Computed values

| Formula | Symmetry | Theory | Result |
|---|---|---|---|
| V5Si3B | P6_3/mcm, hexagonal | r²SCAN | mass density 5.43 g/cm³; ΔE vs. competing phases 1 meV atom⁻¹; E_coh per atom 5.52 eV/atom; D(E_F) 0.56 per eV per atom |
| ScNi3As2 | C2/m, monoclinic | LDA | mass density 7.75 g/cm³; ΔE vs. competing phases 7 meV atom⁻¹; D(E_F) 0.53 per eV per atom |